First-principles data

Q: What does r2SCAN+rVV10 give for the reaction Hf(NO3)4 → HfN4O12* (with its ring open) at a full inhibitor layer of aniline (bound by aniline → C6H6N* + ½ H2; 5.4 per nm²) on pristine Cu(111) (surface cell area 1.48 nm²) (remark: a surface atom is drawn up, over an unknown barrier; an unconfirmed saddle; its electronic state is in doubt)?
A: The Bader atomic charge of the Cu atom taking part in the reaction, at the transition state is 0.72 e, the Bader atomic charge of the N atom taking part in the reaction, at the transition state is 0.69 e and the Bader atomic charge of the O atom taking part in the reaction, at the transition state is -0.86 e.

Task: estimate the HSE06 (relaxed in HSE06) result for F interstitial in an amorphous In-Ga mixed oxide (In:Ga = 1:2 by moles of metal) (mean across sites, EF at CBM, reservoir ½F₂) (remark: a learned potential made the glass; not checked against measurements).
Answer: formation energy in charge state -1 -3.21 eV